With DFT (PBEsol), we obtain for B substituting for C (site 1 of 2) in Si2CGe in P3m1 (1 in 8) an a of 3.436 Å, a c lattice constant of 11.86 Å, a mean dopant–neighbour distance over the 4 closest atoms of 2.043 Å and a ΔV/V (per-atom volumes) of 0.735 %.